Simulation summary

| crystal | symmetry | case | theory | remark | result |
|---|---|---|---|---|---|
| Mo substituting for Si at the (112)[1-10] symmetric tilt grain boundary in C11b MoSi2 | - | 1.22 solute atoms per nm² | PBEsol + Landauer transport | the same calculation in r2SCAN missed its lab check on pure metals' clean boundaries; may not be converged; sensitive to the cell, as the crystal has few channels | specific resistance added to the clean boundary's -4.9 fΩ m²; specific resistance 8.84 fΩ m²; mean electron reflection probability 56.0 %; Landauer conductance per area 0.06340 ×10¹⁵ S/m² |
| CF4 on a (2×2)-O overlayer at hcp hollows on Ru(0001), θ_O = 1/4 ML | - | associative (non-dissociative) adsorption at 0.99 nm⁻² | r2SCAN+rVV10 | not checked against measurements | adsorption energy (negative if bound) -0.32 eV |
| zircon-type HfO4Si | - | oxygen vacancy, net magnetization 1 μB (q = -1), 0 μB (q = -2) | r²SCAN | one charge is never the lowest (negative U); the spin is unsure; a lower electronic state was found; such values missed their lab check | emission width at 0 K (hole capture at charge -2) 0.50 eV |
| low-density a-InGaZnO4 (ρ = 5.53 g/cm³) | - | O atom (bonded to 2 In and 1 Zn at 1.91 to 2.19 Å), pristine, quenched model 6 | HSE06 on r2SCAN geometries | such values missed their lab check; a learned potential made the glass; the sign means little, as η is near 1 | quadrupole coupling C_Q of ¹⁷O 2.03 MHz |
| amorphous SiO2 with 4.1 OH per nm² | - | reaction O-H* + O-Zr(NEtMe)3* → (O)2Zr(NEtMe)2* + HNEtMe (later ligand exchange; following O-H* + Zr(NEtMe)4 → O-Zr(NEtMe)3* + HNEtMe; the grafted Zr is bonded to one O of the surface), 1.45 nm² cell | transition-state theory on RPBE//r2SCAN+rVV10 | r2SCAN+rVV10 missed its lab check on barriers; may be largely strain; one patch of a glass that a learned potential made | log10 of the rate constant of crossing the barrier in s⁻¹ (100 °C) 10.6; log10 of the rate constant of crossing the barrier in s⁻¹ (200 °C) 11.1; log10 of the rate constant of crossing the barrier in s⁻¹ (300 °C) 11.4; log10 of the rate constant of crossing the barrier in s⁻¹ (400 °C) 11.7 |
| V + Bi system (two neutral atoms in free space) | - | in the lowest electronic state located | scalar-relativistic r2SCAN | - | highest occupied orbital energy (2.2 Å apart) -4.94 eV; highest occupied orbital energy (2.4 Å apart) -4.74 eV |
| MgO | Fm-3m | Sb on Mg's site, charge +3 | r²SCAN | - | distance from Sb to O (the 6 nearest O) 1.99 Å; stretching force constant between Sb and O (the 6 nearest O) 12.2 eV/Å² |
| wurtzite GaN | P63mc | interstitial F, charge 0, spin 1/2, about Cs symmetry, nucleus: Ga with 4 N at 1.95 Å, 1.95 Å from the atom with the most spin, mean of 2 alike | HSE06 | this charge is never the stable one; the isotropic part lacks core polarization | isotropic ⁶⁹Ga hyperfine coupling a -70.8 MHz; axial ⁶⁹Ga hyperfine coupling b (A∥ = a + 2b) -1.72 MHz |